Calculated properties

Calculations on V_Si near the SiO2/Si(111) interface (d = 0.9 Å into Si from interface 1, site coordinated by 1 O and 3 Si atoms) with HISS (remark: one site in one model; one charge is only metastable; includes a wider rearrangement of the stack; the carrier is trapped on other atoms nearby; its rebonding leaves an atom further out short of a bond; the same calculation in HSE06 missed its lab check) yield a -1/-2 trap level above the silicon valence band edge of 2.02 eV.